First-principles data

B2 MgAg, under biaxial strain of -1.5% in the (111) plane by DFT-PBEsol -> lowest optical phonon at the zone centre (negative if imaginary) 206.2 cm⁻¹
Pb2SrZr3O9 (space group P4/mmm) by SevenNet-l3i5 (machine-learned potential) -> lowest optical phonon at the zone centre (negative if imaginary) -129.6 cm⁻¹